Compound & Case & Theory & Remark & Result \\
\hline
clean Co(0001) surface & reaction Hf(NMe2)4 → Hf(NMe2)3* + NMe2* (Hf(NMe2)4 = tetrakis(dimethylamido)hafnium) at a full inhibitor layer of ethanol (bound by EtOH → C2H5O* + ½ H2; 5.4 per nm²), less one molecule per cell,, 1.47 nm² supercell & r2SCAN+rVV10 & an unconfirmed saddle; the reference layer relaxed to a lower form & Bader charge of the reacting Co atom at the transition state 0.22 e; Bader charge of the reacting Hf atom at the transition state 2.34 e; Bader charge of the reacting N atom at the transition state -1.12 e \\
wurtzite CoO(0001) with 5.7 bridging OH per nm² (a model of native cobalt oxide) & reaction H2 → H* + H*, 1.40 nm² supercell & r2SCAN+rVV10 & - & Bader charge of the reacting Co atom at the transition state 1.24 e; Bader charge of the reacting O atom at the transition state -1.22 e \\